When cubic ordered ZnTe0.25Se0.75 (space group P-43m, No. 215) is calculated with PBEsol (remark: doubtful), the mean high-frequency relative permittivity is 8.058 and the directionally averaged long-wavelength refractive index is 2.839.
When ZnSiN2 (space group R3m) (-0.75% biaxial strain in the (0001) plane) is calculated with r2SCAN+D4, the directional harmonic mean hole mass ⟨1/m_h*⟩⁻¹ is 0.705 m0, the elastic strain energy is 1.759 meV/atom and the direction-averaged in-plane stress σ_ip (positive for tension) is -3.407 GPa.
When CsCl-type CsBr (space group Pm-3m, No. 221) is calculated with PBEsol, the Hill-averaged shear modulus G_H is 9.50 GPa, the Hill-averaged Young's modulus is 23.76 GPa, the elastic tensor component C11 is 31.13 GPa, the elastic tensor component C12 is 8.20 GPa, the elastic tensor component C44 is 8.38 GPa and the Hill-averaged Poisson ratio is 0.250. As measured, it has a shear modulus of 8.84 GPa (CsCl structure, 293 K, Hill average of single-crystal constants, ultrasonic pulse), a Young's modulus of 22.7 GPa (polycrystal, 260 K, Hill average computed from single-crystal elastic constants), a C11 of 30.7 GPa, a C12 of 8.07 GPa (CsCl type, single crystal, 298 K), a C44 of 7.5 GPa (CsCl type, single crystal, 298 K) and a Poisson's ratio of 0.26 (cubic, polycrystal, 293 K).
We ran PBEsol on monoclinic Mg2BaSbAs (space group C2/m, No. 12) and found that its average distance from Sb to its 4 nearest neighbors is 2.865 Å and its average distance from As to its 4 nearest neighbors is 2.734 Å.
We ran PET-OMat-S (machine-learned potential) on cubic ordered Ta0.5Nb0.5Si (space group Fm-3m, No. 225) (remark: doubtful: the cell is unstable against strain in DFT) and found that its elastic tensor component C11 is 132.4 GPa, its elastic tensor component C12 is 178.5 GPa and its elastic tensor component C44 is 35.56 GPa.
We ran vdW-DF on AuCd-type PtMo and found that its average v_F is 3.541 10⁵ m/s.
We ran PBEsol on trigonal La2S3 (space group P-3m1, No. 164) and found that its ρ is 4.854 g/cc, its mean nearest-neighbour (NN) spacing is 2.849 Å, its a is 4.622 Å, its cell length c is 6.916 Å and its average distance from the S site to the atoms in its nearest-neighbour shell is 2.942 Å. Experimentally, La2S3 (hexagonal) has a density of 4.911 g/cm³ (284 K).
We ran r2SCAN on rhombohedral AlPt (space group R-3m, No. 166) (remark: without LO-TO splitting) and found that its top zone-centre optical mode is 311 1/cm.
When alpha-AlF3 (at 2.5 GPa) is calculated with PBEsol, the volume strain ε_V is -6.281 %.
When tetragonal CuPtMo2 (space group P4mm, No. 99) is calculated with PBEsol (remark: without LO-TO splitting), the top zone-centre optical mode is 243 1/cm.
We ran PBEsol on rhombohedral B2AsSb (space group R3m, No. 160) (+3% uniaxial strain along [0001]) and found that its elastic tensor component C13 is 26.21 GPa, its elastic tensor component C33 is 253.8 GPa, its elastic tensor component C44 is 85.44 GPa, its elastic strain energy is 11.61 meV/atom, its tension-positive uniaxial stress is 7.816 GPa and its Hill-averaged Poisson ratio is 0.150.
We ran WC on marcasite RuP2 and found that its calculated band gap is 0.48 eV. Experimentally, it has an optical gap of 0.8 eV (300 K, direct).